- aqueous [NbO(O2)2(H2O)2]⁻, roughly pentagonal bipyramidal, singlet, ligand bound by 4 O; ligand, in any protonation state: peroxide: ωB97M-V/SMD//B3LYP-D4 with no outer waters lowest Wiberg bond order from Nb to the ligand's O 0.62, highest Wiberg bond order from Nb to the ligand's O 0.68, WBI for the terminal Nb–oxo bond 1.69, lowest Nb–OH2 Wiberg bond index 0.15, maximum Nb–OH₂ Wiberg bond index 0.29